DFT results

Task: estimate the DFT-PBEsol result for orthorhombic PdMg$_{2}$Sr (Cmcm) (constrained to the SrMg$_{2}$Cu lattice).
Answer: spectral reflectance at 589 nm 66.01 %, RI at 589 nm 1.426, Im(ñ) at 589 nm 3.300, RI at 193 nm 0.720 and Im(ñ) at 193 nm 1.091

Task: estimate the MS0 result for tetragonal BiZnPd$_{5}$ (P4/mmm).
Answer: spectral reflectance at 589 nm 67.61 %, RI at 589 nm 2.543, Im(ñ) at 589 nm 4.341, RI at 193 nm 1.209 and Im(ñ) at 193 nm 1.636